Computed values

RPBE gives migration of Cl along a Σ3 [1$\bar{1}$0](111) symmetric tilt grain boundary in fcc-Ir (remark: the same calculation in r2SCAN missed its lab check) a Cl_Ir–V_Ir pair migration barrier along [1$\bar{1}$0] of 2.85 eV and a Cl_Ir–V_Ir pair migration barrier along [11$\bar{2}$] of 2.85 eV.